Computed values

[HSE06 on r2SCAN geometries] amorphous InGaZnO4 of low density (5.24 g/cm³), Zn atom (bonded to 4 O; to 3 O without the defect; 3.80 Å from the defect) at an O vacancy holding two H (charge 0; as two H on metals; the missing O was bonded to 1 In, 1 Ga and 1 Zn; nearest metals Ga at 1.7 Å, Zn at 1.8 Å, In at 2.7 Å, Zn at 2.8 Å and In at 3.5 Å) (remark: such values missed their lab check; a learned potential made the glass): ⁶⁷Zn NQCC (C_Q) = 24.8 MHz